Calculated properties

Li5MnCl8 (Cmmm) was studied in r2SCAN + SOC, where its MCA constant equals 0.23 MJ/m³ and its magnetocrystalline anisotropy (MCA) equals 0.38 meV per magnetic atom. SrZnIn4 (Cmcm) was studied in r2SCAN, where its ΔE_f equals -0.3 eV/atom. Within r2SCAN+U+rVV10, C4H6CoO6 (P21/c) is found to have a mean Co spin moment together with the spin it induces in its surroundings of 3 μB. Within r2SCAN shifted to the HSE06 gap, Mg2PaOsO8 (Cmmm) is found to have a n (E ∥ a, λ = 589 nm) of 2.76, a n_b(589 nm) of 2.13 and an index of refraction for c-polarized light (589 nm) of 3.62. Within r2SCAN, AlGe (Cm) is found to have a ratio of absorption cross-section to particle volume for a small sphere suspended in water at wavelengths of 400 to 700 nm of 6.1 μm²/μm³ and a ratio of absorption cross-section to particle volume for a small sphere suspended in water at wavelengths of 700 to 1350 nm of 3.6 μm²/μm³. Within r2SCAN+rVV10, C26H28CoN4O12 (P-1) is found to have an electron effective mass of 21.00 m_e. Nb4SiC2 (Cmcm) was studied in r2SCAN (remark: metallic, and in good metals electrons carry most of the heat), where its Pugh's ratio B/G equals 2.00, its P-wave velocity V_P equals 7.36 km/s, its speed of sound (transverse waves) equals 4.03 km/s, its Debye-averaged speed of sound equals 4.50 km/s, its Debye temperature T_D equals 560 K and its minimum lattice thermal conductivity equals 1.5 W/m-K. LaYTe2 (R3m) was studied in r2SCAN+rVV10, where its average Bader charge of La equals 1.44 e, its average Bader charge of Y equals 1.59 e and its average Bader charge of Te equals -1.52 e. Sr3HfGe2O9 (P-3m1) was studied in r2SCAN, where its O 2p PDOS per atom integrated over occupied states equals 5.1 and its barycentre of the filled part of the O 2p band referenced to the valence band edge E_v equals -2.30 eV. Within r2SCAN, Zr4Mn7Ge6 (Im-3m) is found to have a real permittivity ε′ at 633 nm of 0.78 and an ε″(633 nm) of 18. Within r2SCAN, Ni3RhGa4 (R3) is found to have an electric field gradient V_zz at Ni of 1.83 ×10²¹ V/m², a nickel electric field gradient (EFG) asymmetry parameter of 0.19, a magnitude of C_Q(Ni) of 7.15 MHz, a highest pure quadrupole resonance frequency of nickel of 3.60 MHz, an electric field gradient V_zz at Rh of 1.52 ×10²¹ V/m² and a rhodium electric field gradient (EFG) asymmetry parameter of 0.00. Within r2SCAN, MnRuZn2 (I4/mmm) is found to have an electric field gradient V_zz at Mn of 5.55 ×10²¹ V/m², a manganese electric field gradient (EFG) asymmetry parameter of 0.00, a magnitude of C_Q(Mn) of 44.3 MHz, a highest pure quadrupole resonance frequency of manganese of 13.3 MHz, an electric field gradient V_zz at Ru of -4.10 ×10²¹ V/m² and a ruthenium electric field gradient (EFG) asymmetry parameter of 0.00. Within r2SCAN, TaNbAuZn (Cmm2) is found to have a ratio of absorption cross-section to particle volume for a small sphere suspended in water at wavelengths of 400 to 700 nm of 15 μm²/μm³ and a ratio of absorption cross-section to particle volume for a small sphere suspended in water at wavelengths of 700 to 1350 nm of 3.9 μm²/μm³. Within r2SCAN, Ni5Rh2Ir (I4/mmm) is found to have a G of 108 GPa, an elastic modulus of 281 GPa, a Poisson's ratio (μ) of 0.30, a mass density of 11.9 g/cm3, a bulk modulus of 231 GPa and a universal elastic anisotropy index of 0.50. Hf3Ru2Zn (P4/mmm) was studied in r2SCAN, where its NN Hf–Ru separation equals 2.79 Å and its NN Hf–Zn separation equals 2.84 Å. Within r2SCAN+rVV10, C7H7ClN2O3 (C2/c) is found to have a m_e* along b of 3.7 m_e, a m_e* at 5° from c of 7.3 m_e and an electron effective mass at 5° from the normal to the bc plane of 32 m_e.